Computed values

compound; space group; method; remark; result
Ta2Ni9Cu; P4/mmm; r2SCAN; -; "saturation magnetization 0.037 T; spin polarisation at the Fermi level -55 %"
C12H34Cl2N2O2; P-1; r²SCAN+rVV10; -; "average Bader volume per C atom 8.8 Å3; average Bader volume per H atom 5.6 Å3; average Bader volume per O atom 19.8 Å3; average Bader volume per N atom 7.3 Å3; average Bader volume per Cl atom 34.6 Å3"
BiGaCrO5; C2/c; r²SCAN+U; -; DOS at E_F 0.17 per eV per atom
Sm(NH2SO3)3·H2O; P-1; r²SCAN+rVV10 shifted to the HSE06 gap; -; "real part of the refractive index at 589 nm with the electric field 24° off the a axis 1.61; refractive index at 589 nm at 46° to the c axis 1.61; index of refraction at 34° to the b-axis for a wavelength of 589 nm 1.64"
ordered CuIn0.5Al0.5S2; I-42m; r²SCAN shifted to the HSE06 gap; -; "refractive index perpendicular to the c axis at 589 nm 2.65; refractive index along the c axis at 589 nm 2.83"
Zr3Ni3Sb4; I-43d; r2SCAN; -; compression modulus 128 GPa
TaAlB; Cmcm; r2SCAN; metallic, and in good metals electrons carry most of the heat; "carrier thermal conductivity at 300 K according to the Wiedemann–Franz law 45 W/mK; Pugh's ductility index (B/G) 1.48; P-wave velocity V_P 6.36 km/s; shear wave velocity 3.80 km/s; average elastic wave velocity v_m 4.20 km/s; Debye temperature 540 K; theoretical minimum κ_L 1.4 W/mK"
DyTl3; Pm-3m; r2SCAN; -; "plasma frequency 6.51 eV; root-mean-square Fermi velocity 9.58 ×10⁵ m/s; ρλ 11.9 ×10⁻¹⁶ Ω m²"
WPt12Ga3; P4/mmm; r2SCAN; -; "⟨q_Bader⟩(W) 1.46 e; ⟨q_Bader⟩(Pt) -0.36 e; ⟨q_Bader⟩(Ga) 0.96 e"
CaEu(CN2)Br2; Cm; r2SCAN; -; "distance between the nearest carbon and nitrogen atoms 1.23 angstrom; distance between the nearest calcium and nitrogen atoms 2.48 angstrom; distance between the nearest europium and nitrogen atoms 2.58 angstrom; distance between the nearest calcium and bromine atoms 3.02 angstrom; distance between the nearest europium and bromine atoms 3.05 angstrom"
Ag2CdIBr3; P1; r²SCAN+rVV10 shifted to the HSE06 gap; -; "real part of the refractive index at 589 nm with the electric field 59° off the a axis 2.07; index of refraction at 24° to the b-axis for a wavelength of 589 nm 2.08; refractive index at 589 nm at 31° to the c axis 2.10"
Cs3FeSe3; Cmce; r²SCAN+rVV10; -; average volume per atom 36.8 Å³ per atom